Within ωB97X-D3(BJ), the gas-phase oxidative addition CuI + H2O → CuH(OH)I (remark: a species has a lower, rearranged form; a species is a high-lying triplet, not what would really form) is found to have a Hirshfeld charge on the Cu in the product of 0.46 e.